When the (010) orthorhombic TiPb2O2F4 surface in Aea2, orthorhombic is calculated with r2SCAN, the surface energy σ is 0.36 J/m².

We ran r2SCAN on the (112) surface of Mg2NiIn8 in P4/mmm (no spin) and found that its surface energy σ is 0.52 J/m².